a 5-atom Ru cluster on hydroxylated α-Al2O3(0001), with 15.3 bridging OH per nm², unreacted with the surface / DFT (PBEsol) (remark: the same calculation in r2SCAN+rVV10 missed its lab check; the flat form isn't level) / energy of the heaped or upright form less the flat-lying form -1.04 eV